Task: estimate the optB88-vdW result for Y3RuAl3Sn2 (P-62m) (on the lattice of Sc3RuAl3Sn2).
Answer: theoretical energy band gap 0.00 eV